Computed values

According to PBEsol, orthorhombic BaAg2SiO3Se [Cmm2] (+2% biaxial strain in (100), no Poisson relaxation) (remark: doubtful: the gap is so narrow that the bands may be crossed or inverted) has a calculated minimum vertical band gap of 0.395 eV.
According to r²SCAN, tetragonal Sr2TaNbN2O4 [P4cc] (at 5 GPa) has a calculated VBM–CBM gap of 1.62 eV.
According to PBEsol, TaNbFe4Pt2 [P4/mmm] (spins ferromagnetic) has a net spin moment of 0.69 μB per atom.
According to r²SCAN, cubic PbSrInSbO6 [F-43m] has an electron effective mass m* of 0.26 mₑ.
At the PBEsol level, monoclinic Cs4IrS4 [C2/m] (remark: not the ground state) shows a volume per atom of 34.2 Å³ per atom.
At the HSE06 level, CsBrF2 [R-3m] (on the lattice of CsClF2) (remark: doubtful: it relaxed to a cell whose proportions differ from the given one's by over 8%) shows a calculated minimum vertical band gap of 5.130 eV and a harmonic average of the effective mass of holes over crystal directions of 3.589 mₑ.
According to r²SCAN, hexagonal CaBi2SnO6 [P-6m2] has a calculated VBM–CBM gap of 1.20 eV.
According to r²SCAN+D3(BJ)-ATM, H8NC3Cl [P21/c] (+1.2% uniaxial strain along [010]) (remark: without LO-TO splitting) has a highest Γ-point phonon frequency of 3143 cm⁻¹.
According to HSEsol, orthorhombic CrMnAs2 [Pmn21] (remark: doubtful: it relaxed to a cell whose proportions differ from the given one's by over 8%) has a calculated VBM–CBM gap of 0.00 eV.
At the r²SCAN level, rhombohedral RbBrCl2 [R-3m] shows a calculated VBM–CBM gap of 2.60 eV.
According to HSE06, monoclinic LuGa3C3 [Cc] (remark: doubtful: it includes the strain energy of another functional's geometry) has a formation energy per atom of 0.27 eV per atom.
According to r²SCAN0, orthorhombic B4BiAsSb2 [Amm2] has a calculated VBM–CBM gap of 1.72 eV.
At the r²SCAN level, tetragonal NiAg8 [I4/mmm] shows an a-axis length of 8.616 Å, a lattice parameter c of 4.004 Å, a density of 10.30 g/cm³ and an average nearest-neighbor distance of 2.809 Å.
According to r²SCAN+D3(BJ), monoclinic C5FeO5 [C2/c] (at 2 GPa) (remark: doubtful) has an electron effective mass m* of 3.51 mₑ.
According to HSE06, orthorhombic PbSnTeSe [Pmm2] has an a-axis length of 4.413 Å, a lattice parameter b of 6.281 Å, a lattice parameter c of 9.101 Å, a density of 7.011 g/cm³, an average nearest-neighbor distance of 3.004 Å and a minimum first-shell distance around Te of 3.071 Å.
According to PBEsol, Mn6S4SeTe [Cm] (+1.5% uniaxial strain along [001]) (remark: not the ground state) has a net spin moment of 2.32 μB per atom.
According to r²SCAN+rVV10, rhombohedral In7P4As3 [R3m] (R3m-type order, 29% pairs of dissimilar atoms) (remark: doubtful: it includes the strain energy of another functional's geometry) has a formation energy per atom of -0.35 eV per atom.
At the HSE06+D3(BJ) level, C6HBr2N3O6 [C2] (at 1.5 GPa) shows a calculated VBM–CBM gap of 3.49 eV.
At the PBEsol+DMFT level, tetragonal Co9B2Ge4 [I-42m] (uniaxial strain ∥ [001]: +4.5%) shows a largest long-lived d-shell local moment in the paramagnetic state of 0.301 μB, a largest instantaneous d-shell moment m_inst of 1.431 μB and a mass enhancement factor of 1.591.
At the HSE06 level, cubic Pb2ScBiO6 [Fm-3m] shows a volume per atom of 14.1 Å³ per atom.
According to WC, NiO [Fm-3m] (+0.8% biaxial strain in the (001) plane) (remark: not the ground state) has a net spin moment of 0.81 μB per atom.
At the r²SCAN level, monoclinic Co2Cu5Ni5 [C2/m] (biaxial ε_∥ = +1.5%, (001) plane) shows a net spin moment of 0.54 μB per atom.
At the HSE06 level, Ga8P4As3Sb [P3m1] shows a calculated minimum vertical band gap of 0.456 eV.
At the CHGNet 0.3.0 (machine-learned potential) level, tetragonal MnGaGe [P4/nmm] (biaxial ε_∥ = +3.6%, (001) plane) (remark: doubtful: it relaxed to a cell whose proportions differ from the given one's by over 8%) shows a volume per atom of 16.3 Å³ per atom.
At the HSE06+D3(BJ) level, orthorhombic ZrNb2WSe8 [Pmm2] (cell parameters taken from VNb2WSe8) (remark: doubtful: the cells may be in different spin or electronic states, so their differences needn't come from the stated change) shows a mean density of states in a window of roughly ±0.4 eV centred on E_F of 0.393 states/eV per atom.
According to HSE06, tetragonal Nb4Ir4Ga2BiSb [I-4] has a calculated VBM–CBM gap of 1.04 eV.
At the MS-B86bl level, monoclinic HfTi2PdNi3P4 [Pm] (at 4 GPa) shows a mean density of states in a window of roughly ±0.4 eV centred on E_F of 0.334 states/eV per atom.
According to r²SCAN, monoclinic PbMg2Zn2SeTe4 [Cm] has a mean bond length between the Pb site and its 4 nearest neighbours of 3.176 Å.
According to r²SCAN, P2O3 [Cmc21] has a density of 2.342 g/cm³, an average nearest-neighbor distance of 1.628 Å, an a-axis length of 13.27 Å, a lattice parameter b of 5.249 Å, a lattice parameter c of 4.477 Å and a mean bond length between the P site and its 4 nearest neighbours of 1.975 Å. In the lab, P2O3 (P21/m) shows a density of 2.135 g/cm³ (294 K, dilatometry).
At the LDA level, cubic SrSe [Pm-3m] (cell parameters taken from BaSe) shows an electron effective mass m* of 0.38 mₑ.
At the LAK level, KIBr6 [P-1] shows a calculated minimum vertical band gap of 2.313 eV.
According to PBEsol, rhombohedral Ir2CuAl4 [R-3m] has a mean density of states in a window of roughly ±0.2 eV centred on E_F of 0.260 states/eV per atom.